Formula, Space group, Case, Theory, Remark, Formation energy E_f [eV]
MoWS2Te2, -, "neutral vacancy on the S sublattice (V(S)) (next to 2 Mo and 1 W) in a sheet, 36-atom cell, from the pure elements", r2SCAN, -, 3.5
TaW3Se8, Pmm2, "neutral Ta-on-W antisite (site 3 of 3), 24-atom cell, from the pure elements", rev-vdW-DF2, -, -0.7
InNbO3, -, "neutral In vacancy in a sheet, 30-atom cell, from the pure elements", r2SCAN, -, 1.4
H2HgNCl, Pmma, "neutral H interstitial, 40-atom cell, from the pure elements", r²SCAN+D3(BJ), doubtful: it includes the strain energy of another functional's geometry, 0.5
SrHgO2, R-3m, "neutral Hg vacancy, 28-atom cell, from the pure elements", PBEsol, -, 4.1
Ca2Zn2As3, P-1, "neutral As-on-Ca antisite (10-fold site), 28-atom cell, from the pure elements", r2SCAN, -, 4.5
Sn4Cu2ZrHf, "P4mm, no. 99", "neutral Cu interstitial (Cu(i)), 32-atom cell, from the pure elements", PET-OMAD-S (machine-learned potential), -, 1.0
SnIn2CaO6, "R3, no. 146", "neutral F in an interstitial position (F(i)), 30-atom cell, from the pure elements", SevenNet-0+D3(BJ) (machine-learned potential), -, -0.8
Zn3Cd5S7Se, "P3m1, no. 156", "neutral Se-on-S antisite defect (Se(S)) (site 7 of 7), 48-atom cell, from the pure elements", HSE06, doubtful: it includes the strain energy of another functional's geometry, 0.1
Pt2CoIrLa6, "R3, no. 146", "neutral La-on-Pt antisite defect (La(Pt)) (next to 1 Ir and 6 La), 30-atom cell, from the pure elements", HSE06, doubtful: it includes the strain energy of another functional's geometry, 3.6
VNb3Ta4C8, "P2/m, no. 10", "neutral C interstitial (C(i)), 32-atom cell, from the pure elements", r2SCAN, -, 4.2
Al8NiSc2, "P4/mmm, no. 123", "neutral Ni interstitial (Ni(i)), 44-atom cell, from the pure elements", r2SCAN, -, -0.3
ZnY3, "P4/mmm, no. 123", "neutral O in an interstitial position (O(i)), 32-atom cell, Y-rich", LDA, doubtful: it includes the strain energy of another functional's geometry, -6.3
SnHgSr, "Cmc21, no. 36", "neutral vacancy on the Sr sublattice (V(Sr)), 24-atom cell, from the pure elements", PBEsol, -, 2.5
Pt4Ti3Si4, "C2/m, no. 12", "neutral Pt-on-Ti antisite defect (Pt(Ti)) (13-fold site), 33-atom cell, from the pure elements", PBEsol, -, 1.6
ScGeSbSe4, "R3m, no. 160", "neutral vacancy on the Se sublattice (V(Se)) (next to 3 Sc), 28-atom cell, from the pure elements", r2SCAN, doubtful: it includes the strain energy of another functional's geometry, 4.0
Y3Sc3IrTe2, P31m, "neutral Ir interstitial, 27-atom cell, from the pure elements", BLYP, doubtful: it includes the strain energy of another functional's geometry, -0.2
NiMnSe2, "P-3m1, no. 164", "neutral Ar in an interstitial position (Ar(i)), 36-atom cell, from the pure elements", r²SCAN+rVV10, doubtful: it includes the strain energy of another functional's geometry, 1.1
Zr6CN2, "P-31m, no. 162", "neutral C interstitial (C(i)), 27-atom cell, from the pure elements", HSE06, doubtful: it includes the strain energy of another functional's geometry, -2.2
Sn4ZrS2Se8, "P1, no. 1", "neutral vacancy on the Se sublattice (V(Se)) (site 5 of 8), 30-atom cell, from the pure elements", rev-vdW-DF2, doubtful: it includes the strain energy of another functional's geometry, 1.9
CuAg7, "Cmmm, no. 65", "neutral vacancy on the Cu sublattice (V(Cu)), 32-atom cell, Ag-rich", PET-OMAD-S (machine-learned potential), -, 1.0
Zn3Cd3S4Te2, "Cm, no. 8", "neutral vacancy on the Cd sublattice (V(Cd)) (site 3 of 3), 36-atom cell, from the pure elements", PBEsol, -, 2.8
Y4AlS3, Cmmm, "neutral Y interstitial, 32-atom cell, from the pure elements", r2SCAN, -, 4.5
Ru7Hf4Si6, "Im-3m, no. 229", "neutral vacancy on the Ru sublattice (V(Ru)) (6-fold site), 34-atom cell, from the pure elements", r2SCAN, -, 4.6